DFT results

HSE06@PBE gives ordered MgS0.75Te0.25 in P3m1 a computed E_gap of 2.2 eV.